Calculated properties

zinc-blende gallium arsenide (F-43m), As-site Si adjacent to an As vacancy defect, charge +1, spin 1/2, about Cs symmetry, nucleus: Ga with 1 Si at 2.35 Å and 2 As at 2.42 Å, 4.32 Å from the atom with the most spin
functional: DD-PBE0 on HSE06 geometries
remark: this charge is never the stable one
integrated spin magnetization in the atom's Voronoi volume: 0.081 electrons

baddeleyite-type hafnium oxide, Hf-site Y adjacent to Li in an interstitial position, charge -1, spin 1/2, about C1 symmetry, nucleus: Hf with 7 O at 2.04 to 2.26 Å, 3.64 Å from the atom with the most spin
functional: hybrid DFT (HSE06)
remark: this charge is never the stable one
integrated spin magnetization in the atom's Voronoi volume: 0.007 electrons
Nd↑ − Nd↓ in the atom's PAW sphere: 0.007 electrons

diamond-cubic germanium (Fd-3m), Ti in an interstitial position, at the measured lattice, charge +1, spin 3/2, about Td symmetry, nucleus: Ge with 4 Ge at 2.45 Å, 8.49 Å from the atom with the most spin, mean of 12 alike
functional: PBEsol on HSE06 geometries
integrated spin magnetization in the atom's Voronoi volume: 0.003 electrons

beta-silicon nitride, Si-site Ir, charge -2, spin 1/2, about C1 symmetry, nucleus: Ir with 5 N at 2.01 to 2.43 Å, part of the defect and with the most spin
functional: PBEsol on HSE06 geometries
remark: the ground state is unsure
integrated spin magnetization in the atom's Voronoi volume: 0.565 electrons

monoclinic zirconia, Zr-site Sc adjacent to H in an interstitial position, charge +1, spin 1/2, about C1 symmetry, nucleus: Sc with 7 O at 2.11 to 2.27 Å and 1 H at 2.28 Å, part of the defect, 2.27 Å from the atom with the most spin
functional: PBEsol on HSE06 geometries
remark: a lower, rearranged state exists
integrated spin magnetization in the atom's Voronoi volume: -0.008 electrons

β-gallium oxide, Ga-site Mo, charge +1, spin 1, on the Ga site with 6 O at a mean 2.00 Å, about C1 symmetry, nucleus: Mo with 6 O at 1.94 to 2.11 Å, part of the defect and with the most spin
functional: r²SCAN on HSE06 geometries
integrated spin magnetization in the atom's Voronoi volume: 1.601 electrons

cubic gallium phosphide, Ga-site Cu, charge -1, spin 1/2, about C1 symmetry, nucleus: P with 1 Cu at 2.29 Å and 3 Ga at 2.32 to 2.35 Å, 2.29 Å from the atom with the most spin
functional: PBEsol on HSE06 geometries
integrated spin magnetization in the atom's Voronoi volume: 0.050 electrons

4H-silicon carbide, Si-site Ti adjacent to N in an interstitial position, 4H polytype, charge +2, spin 1/2, on the quasi-cubic site of Si, about Cs symmetry, nucleus: Ti with 5 C at 1.96 to 2.79 Å, 1 N at 2.15 Å and 2 Si at 2.64 Å, part of the defect, 2.15 Å from the atom with the most spin
functional: r²SCAN on HSE06 geometries
integrated spin magnetization in the atom's Voronoi volume: -0.003 electrons

sinoite (disilicon dinitride oxide), Si-site vanadium, charge -2, spin 3/2, about C1 symmetry, nucleus: Si with 1 O at 1.64 Å and 3 N at 1.65 to 1.76 Å, 3.28 Å from the atom with the most spin
functional: r²SCAN on HSE06 geometries
integrated spin magnetization in the atom's Voronoi volume: 0.015 electrons

rutile SnO2 (P42/mnm), In on Sn's site, charge 0, spin 1/2, about Cs symmetry, nucleus: Sn with 6 O at 2.06 to 2.08 Å, 4.78 Å from the atom with the most spin, mean of 2 alike
functional: hybrid DFT (HSE06)
integrated spin magnetization in the atom's Voronoi volume: 0.000 electrons
Nd↑ − Nd↓ in the atom's PAW sphere: 0.001 electrons

hafnium silicate (I41/amd), Si-site Al adjacent to Hf-site Ti, charge +2, spin 3/2, about C1 symmetry, nucleus: Si with 4 O at 1.60 to 1.66 Å, 3.52 Å from the atom with the most spin
functional: PBEsol on HSE06 geometries
integrated spin magnetization in the atom's Voronoi volume: -0.003 electrons

diamond cubic silicon (Fd-3m), substitutional Au adjacent to substitutional Sn, charge 0, spin 1/2, about Cs symmetry, nucleus: Si with 4 Si at 2.32 to 2.36 Å, 4.7 Å from the atom with the most spin, mean of 2 alike
functional: PBEsol on HSE06 geometries
integrated spin magnetization in the atom's Voronoi volume: 0.017 electrons

quartz-type germanium dioxide, Ge-site Y adjacent to Ge-site Y, charge -1, spin 1/2, about C1 symmetry, nucleus: Y with 6 O at 2.10 to 2.91 Å, part of the defect, 6.58 Å from the atom with the most spin
functional: PBEsol on HSE06 geometries
remark: this charge is never the stable one
integrated spin magnetization in the atom's Voronoi volume: 0.000 electrons

HZO (Pc), O-site F adjacent to Hf-site Ti, polar orthorhombic phase, Hf and Zr in alternate (001) planes, charge +2, spin 1/2, on the O site with 1 Hf and 2 Zr at a mean 2.11 Å, about C1 symmetry, nucleus: F with 2 Zr at 2.11 to 2.24 Å and 1 Ti at 2.44 Å, part of the defect, 2.75 Å from the atom with the most spin
functional: hybrid DFT (HSE06)
integrated spin magnetization in the atom's Voronoi volume: -0.002 electrons

zinc-blende SiGe, Si-site Au, an ordered alloy, charge +1, spin 1, about C1 symmetry, nucleus: Ge with 3 Si at 2.38 to 2.41 Å and 1 Au at 2.49 Å, 2.49 Å from the atom with the most spin
functional: DD-PBE0 on HSE06 geometries
remark: the ground state is unsure
integrated spin magnetization in the atom's Voronoi volume: 0.199 electrons

C-type yttrium oxide, Y-site Hf adjacent to O-site N, charge -1, spin 1/2, on the Y site with 6 O at a mean 2.28 Å, about C1 symmetry, nucleus: Hf with 1 N at 2.03 Å and 5 O at 2.09 to 2.35 Å, part of the defect, 3.58 Å from the atom with the most spin
functional: hybrid DFT (HSE06)
integrated spin magnetization in the atom's Voronoi volume: 0.004 electrons
Nd↑ − Nd↓ in the atom's PAW sphere: 0.004 electrons